Computed values

crystal, space group, case, functional, remark, result
amorphous InGaZnO_x (In/Ga/Zn molar ratio 4/2/3), -, "O atom (bonded to 1 In, 1 Ga and 2 Zn; 3.92 Å from the defect) at interstitial H (charge -1; as H on metal; nearest metals In at 1.9 Å, Ga at 2.0 Å, Ga at 2.1 Å, Ga at 2.8 Å and Zn at 3.4 Å)", DFT (r2SCAN), "not checked against measurements; a learned potential made the glass; usually not the lowest form at this charge; without the cell's charged background, about 0.2 eV higher per unit of positive charge; with the core hole its sign may differ", O 1s BE shift (initial state only) vs. mean O BE of the defect-free film 0.12 eV; initial-state O 1s core-level binding energy shift relative to the same atom in the defect-free structure -0.24 eV
aqueous cleavage of the Si-H bond of Si(OSiH3)3-H (a cluster model of silicon's native oxide) by F⁻, -, "microsolvated by 3 extra waters, 1 mol/L etchant, associative route", DLPNO-CCSD(T)/CBS//B3LYP-D4 plus ωB97M-V/SMD solvation, this method missed its lab check, largest free energy barrier at 25 °C measured from the reactants or any preceding minimum 91.6 kJ mol⁻¹; log10 of the pseudo-first-order Eyring rate constant per bond in s⁻¹ at 25 °C and 1 mol/L etchant -3.3
noncentrosymmetric orthorhombic Pca2₁ polymorph of Hf0.5Zr0.5O2, -, "film orientation (001), biaxial strain +2%, one Hf16Zr16O64 SQS, switching path: uniform, polar ↔ spacer layer swap", HSE06 on r²SCAN+rVV10 geometries, "not checked against measurements; the path passes a structure below both polar states; may be too low, as this method's own top may lie elsewhere", polarization switching barrier 10.7 meV per formula unit
α-quartz SiO2(0001) with 9.7 F per nm², -, "recoil ejection of SiF2 from the surface, kick along the outward normal to the group SiF2 as a whole, which has 2 Si-O bonds to the surface and whose Si lies 1.29 Å below the highest atom, 1.44 nm² cell at 0 K, one trajectory after a recoil of 17.83 eV", r²SCAN molecular dynamics, "may be off, as the trajectory didn't conserve energy well", maximum displacement magnitude among slab atoms when the SiF2O has just cleared the surface 1.76 angstrom
RuO4 on beta-Si3N4 (0001) having 6.0 NH2/nm² plus 6.0 NH/nm², -, "undissociated, 0.67 molecules/nm²", rev-vdW-DF2//r²SCAN+rVV10, "not checked against measurements; the gap nearly closes, so it's sensitive to the cell and method", adsorbate binding energy Eb (more negative = stronger binding) -0.56 eV
low-density non-crystalline InGaZnO4 (mass density 5.53 g/cm³), -, "Zn atom (bonded to 4 O at 1.96 to 2.07 Å), melt-quench model no. 5, without defects", HSE06 on r²SCAN geometries, such values missed their lab check; a learned potential made the glass, ⁶⁷Zn quadrupolar coupling constant C_Q 41.4 MHz
c-silicon, -, "Cl_Si, charge +2, spin 1/2, about C2v symmetry, nucleus: Si with 4 Si at 2.35 to 2.37 Å, 3.54 Å from the atom with the most spin, mean of 2 alike", r²SCAN on HSE06 geometries, -, site spin magnetisation (Voronoi-cell integration) 0.009 electrons
hydrogenated amorphous silicon carbon nitride (SiCN:H) with 39 at.% H (model composition Si36N22C28H54), -, "reaction Si-N + HBr → Si-Br + H-N of one molecule with one Si-N bond, lowest obtained in a survey of bonds of the same type", PBE0-D3(BJ) on r²SCAN+rVV10 geometries, "barely checked against measurements; the glass is a bond-switching model; probably about 0.2 eV too low, to judge by coupled cluster on molecules", energy of the activated complex relative to the free gas and the bare glass -0.15 eV
the reaction W(CH3C(CH2)(CH3)N)((CH3)3CN)(N(CH3)2)2* → W((CH3)3CN)(N(CH3)2)2* + CH3C(CH2)(CH3)N* on Si-terminated tetragonal WSi2(112), -, -, rev-vdW-DF2, -, "d(W–N) at the transition state for the bond being cleaved 2.22 angstrom; ν‡ (magnitude of the imaginary frequency, fixed slab) 50 cm-1; net adsorbate charge at the transition state from Bader analysis -2.61 e; zero-point energy correction to the forward activation energy -0.01 eV"
free-standing monolayer InSe, -, -, hybrid DFT (HSE06), such values missed their lab check, VBM relative to the vacuum level -6.43 eV
gaseous Mo(PF3)2⁻, -, anion of: bis(trifluorophosphine)molybdenum, ωB97M-V//ωB97X-D3(BJ), -, ground-state spin multiplicity (2S + 1) 2
"atomic O adsorbed on chlorinated rutile TiO2(110), with 2.6 terminal Cl and 2.6 bridging Cl per nm²", -, areal density of adsorbates: 0.87 nm⁻², RPBE-D3//r²SCAN+rVV10, not checked against measurements; depends on the slab's thickness; a bond of the surface opens, adsorbate binding energy Eb (more negative = stronger binding) -3.12 eV; energy of adsorption from half an isolated O2 molecule -0.22 eV
Os2Al3 in amorphous form, -, melted and then quenched, DFT-PBEsol, a learned potential made the glass, Fermi-level density of states 0.45 states/(eV atom); energy above the I4/mmm crystal 0.312 eV/atom
nitrogen substituting for oxygen in amorphous indium gallium zinc oxide (In:Ga:Zn = 1:2:1), -, "O site with d(O–Ga) = 1.88 Å, d(O–Zn) = 2.03, 2.12 Å and d(O–In) = 2.32 Å in the defect-free cell, εF at CBM, μ = ½E(N2) and ½E(O2)", hybrid DFT (HSE06), "a learned potential made the glass; not checked against measurements, and a related check on crystals missed; one site in one model", E_f (q = +1) 5.98 eV; E_f (q = -1) 3.17 eV
zinc-blende aluminum arsenide, -, "Se_As, +1 charge state, 1 × 10²⁰ defects per cm³, at 300 K within the relaxation time approximation, excluding scattering by free carriers", r²SCAN + T-matrix and Boltzmann transport, this method missed its lab check on dopants that give free carriers; the defect's scattering is probably a little low; the change in the bonds probably reaches beyond the atoms calculated, phonon frequency at 50% cumulative lattice thermal conductivity 2.4 THz; Λph at 50% cumulative κph 330 nm
the reaction Zr(N(CH3)2)* → Zr* + N(CH3)2* on Si-terminated ZrSi2(021) (axes c < a < b), -, -, rev-vdW-DF2, "the barrier may be too low, as DFT didn't follow the whole path", "d(Zr–N) at the transition state for the bond being cleaved 3.46 angstrom; ν‡ (magnitude of the imaginary frequency, fixed slab) 118 cm-1; net adsorbate charge at the transition state from Bader analysis 0.22 e; zero-point energy correction to the forward activation energy 0.00 eV"
CH3C(CH3)NCH* dissociation to CH3C(CH3)NC* + H* on the NiSi(111) surface exposing both Ni and Si, -, -, RPBE//rev-vdW-DF2, not checked against measurements, ΔE of reaction with adsorbates at infinite separation 0.31 eV
amorphous Al2O3 with 7.2 OH/nm², -, "(2,4-dimethylpentadienyl)(ethylcyclopentadienyl)ruthenium adsorbed, 1.11 nm² supercell", ωB97M-V//r²SCAN+rVV10, not checked against measurements; one patch of a glass that a learned potential made; the slab has a lower form, "energy of molecular adsorption, with negative values meaning bound -1.34 eV"
gaseous GaMe2(OMe), -, name: methoxodimethylgallium, ωB97M-V//ωB97X-D3(BJ), the ion is at best metastable, fraction of the relaxed anion's excess-electron orbital outside the occupied free-atom shells 12 %; excess-electron orbital RMS radius (optimised anion) 2.3 angstrom
"Ge-substituted PtSi(011) (Si-terminated, one Si → Ge, site depth 3.1 Å)", -, lattice constants ordered b < a < c, rev-vdW-DF2, this method missed its lab check on pure metals, energy to replace one silicon atom with germanium using the elemental solids as reservoirs 0.57 eV; segregation energy relative to the equivalent site 5.1 Å below the surface (negative if this site is favored) 0.10 eV
clean Mo(110), -, "C atom (bonded to H and 2 C, and to Mo of the surface; C-C 1.44 to 1.46 Å, C-surface Mo 2.20 Å; one of 3 alike) of intact adsorbed PhSH, adsorbed at an areal density of 0.89/nm²", r²SCAN ΔSCF on r²SCAN+rVV10 geometries, "its lab check passed, but had no case like this; at best metastable, as a reacted form is lower", C 1s XPS peak position on a Fermi-referenced binding-energy scale calibrated with one measured line 284.07 eV
vitreous ZrO2, -, one Ne atom, r²SCAN+rVV10, not checked against measurements; a learned potential made the glass, "energy of solution at the energetically preferred site (w.r.t. the free gas, negative means bound, median of 5 model cells) 0.29 eV; solution energy E_sol including ZPE at the lowest-energy site (vs. the free gas, negative = bound, median of 5 cells) 0.32 eV"
Cu(CO)2(g) dissociating to Cu(CO)(g) and CO(g), -, -, r²SCAN-D4//ωB97X-D3(BJ), not checked against measurements, bond dissociation energy at 0 K 1.59 eV
a Si dangling bond (backed by two Si and one O) near the interface of Al2O3 on Si(001), -, "0.6 Å into the Si from interface 1, the upper (001) face of Si against Al2O3, total charge 0, reaction: Si-H → H in one of that atom's back bonds", r²SCAN + transition-state theory with a kT/h prefactor, one path at one site in one model; the same calculation in HSE06 missed its lab check, log10(kf/s⁻¹) with zero-point energy correction at 125 °C -11.5; log10(kf/s⁻¹) with zero-point energy correction at 400 °C -1.3
amorphous-like RuO2 layer on Ru(0001) with 3.8 surface OH per nm² (modelling Ru's native oxide), -, "reaction RuO4 → RuO3* + O*, 1.57 nm² supercell", RPBE//r²SCAN+rVV10, r2SCAN+rVV10 missed its lab check on barriers; a structure isn't fully relaxed; includes a rearrangement of the surface; its electronic state is in doubt; one patch of a glass that a learned potential made, energy barrier with respect to the adsorbed state 0.38 eV
two-atom system of uncharged I and Au in free space, -, "most stable electronic state found, E = 0 for the dissociated atoms", scalar-relativistic LDA, not checked against measurements, potential energy of interaction with the atoms 0.4 Å apart 8884.9 eV; potential energy of interaction with the atoms 0.45 Å apart 6207.6 eV; potential energy of interaction with the atoms 0.5 Å apart 4493.7 eV; potential energy of interaction with the atoms 0.6 Å apart 2516.4 eV; potential energy of interaction with the atoms 0.7 Å apart 1454.7 eV; potential energy of interaction with the atoms 0.8 Å apart 871.9 eV
silyl-transfer reaction MoOF4 + SiH4 → MoO(SiH3)F3 + HF in the gas phase, -, -, r²SCAN-D4//ωB97X-D3(BJ) (ωB97X-V for some structures), not checked against measurements, "ΔH‡ (298 K, singlet path, vs. separated reactants) 171.3 kJ mol⁻¹"
Al(C2H5)I2* dissociation to Al(C2H5)I* + I* on the Al3Sc(111) surface exposing both Al and Sc, -, -, r²SCAN+rVV10//rev-vdW-DF2, this method puts whole depositions too far uphill, ΔE of reaction with adsorbates at infinite separation -0.10 eV
gaseous TaHCl2⁻, -, "quartet, anion of: dichlorohydridotantalum", ωB97X-D3(BJ), a ground state's spin is unsure, distance between the tantalum and hydrogen atoms 1.830 angstrom; Ta–Cl interatomic distance (central atom to ligand) 2.400 angstrom; Cl–Ta–Cl valence angle 123 °; narrowest Cl–Ta–H angle 116 °; maximum Cl-Ta-H angle 117 °
A15 SnMo3, Pm-3n, "J ⟂ [10-1] within the (111) surface plane, single crystal, Fuchs-Sondheimer-type diffuse surfaces with p = 0", r²SCAN + a Boltzmann size-effect model, not checked against measurements; its bulk resistivity comes from a calculation that missed its lab check, thin-film resistivity at 295 K and 5 nm thickness 26.5 μΩ·cm; thin-film resistivity at 295 K and 10 nm thickness 22.0 μΩ·cm; thin-film resistivity at 295 K and 20 nm thickness 19.7 μΩ·cm
Yb-doped polar orthorhombic ZrO2 (Pca2₁) with Yb on 18.8% of cation sites and charge-compensating vacancies on 4.69% of O sites, -, "no applied stress, one quasirandom Zr26Yb6O61 supercell, single-domain homogeneous reversal by way of the T phase (P4_2/nmc)", HSE06 on r²SCAN+rVV10 geometries, not checked against measurements; the polar phase is strongly distorted; the reversed state isn't stable, energy barrier to attain the tetragonal phase 3.1 meV per formula unit
clean Al(100) surface after uptake of 3.1 H atoms/nm², -, 1.27 nm² surface cell, r²SCAN+rVV10, -, "mean Bader charge before modification of surface Al bonded to 1 H of the added atoms 0.00 e; mean net atomic charge (Bader) after modification, surface Al with 1 added H neighbours 0.48 e; mean d(Al–Al) of intact back bonds, pre-modification, surface Al receiving 1 added H 2.839 angstrom; ⟨d(Al–Al)⟩ of the intact back bonds after modification for surface Al bonded to 1 of the added H atoms 2.841 angstrom"